Calculated properties

- Ti2TaMn3 (#123), (1 1 0) facet, slab thickness = 4.2 Å: r2SCAN theoretical band gap 0.00 eV
- Lu4C3 (#220): HSE06 theoretical band gap 1.26 eV
- Al2NP (Cm): LDA (remark: doubtful: the gap is so narrow that the bands may be crossed or inverted) theoretical band gap 0.13 eV
- Sb2OSSe (#12), freestanding sheet, 1 ML: GW (G₀W₀@r2SCAN) theoretical band gap 3.25 eV
- TiVMoPt (#216): r2SCAN theoretical band gap 0.00 eV
- WSi2C3 (#44), (1 0 0) facet, slab thickness = 4.6 Å: HSE06 theoretical band gap 0.00 eV
- Mg4Ga2N (#141), (1 1 0) facet, slab thickness = 4.5 Å: HSE06 theoretical band gap 0.00 eV
- ScSb5Se6Te3 (#8), freestanding sheet, 1 ML: HISS theoretical band gap 1.44 eV
- In4GaTe5 (#71), (0 0 1) facet, slab thickness = 10.8 Å: HSE06 theoretical band gap 0.00 eV
- InGaTe3 (#14): HSE06 theoretical band gap 1.38 eV
- NbTi2Se6 (#12): HSE06 theoretical band gap 0.00 eV
- Ca2AgIn (#225), (1 1 0) facet, slab thickness = 10.5 Å: HISS theoretical band gap 0.00 eV
- InGa2Al2BAs6 (Cm): HSE06 theoretical band gap 0.82 eV
- Al2PAs (P-6m2), (11-20) surface, 9.1 Å film: LDA theoretical band gap 0.99 eV
- SrRuGa (#129): HSE06 theoretical band gap 0.00 eV
- In3AlN3P (#156), (11-20) facet, slab thickness = 7.1 Å: HSE06 theoretical band gap 1.25 eV